Calculations on monoclinic Ba2SrY2Cu2PtO10 in C2/m with HSE06 hybrid DFT yield a theoretical least direct gap of 3.68 eV. With HSE06 hybrid DFT, we obtain for IrSbSe4 in Pnma a theoretical least direct gap of 0.58 eV and a theoretical band gap with spin-orbit coupling of 0.53 eV. Calculations on monoclinic Tl2Ge2Se5 in C2/c with HSE06 hybrid DFT yield a theoretical least direct gap of 2.25 eV and a theoretical band gap with spin-orbit coupling of 2.04 eV. As measured, Tl2Ge2Se5 (monoclinic) has a band gap of 2.0 eV. Calculations on monoclinic SiP2O7 in P21/c with HSE06 hybrid DFT yield a theoretical least direct gap of 7.58 eV. With r2SCANh, we obtain for trigonal SrAs2O6 in P-31m a theoretical least direct gap of 5.77 eV, a density of 4.99 g/cm³ and an energy above competing phases of -88 meV/atom. With HSE06 hybrid DFT, we obtain for rhombohedral LaSiTe3 in R-3 a theoretical least direct gap of 1.73 eV. With HSE06 hybrid DFT, we obtain for Sc2V4O9 in P-3c1 a theoretical least direct gap of 2.52 eV, a density of 4.57 g/cm³ and an energy above competing phases of 39 meV/atom. Calculations on cubic K3GaF6 in Fm-3m with HSE06 hybrid DFT yield a theoretical least direct gap of 8.41 eV.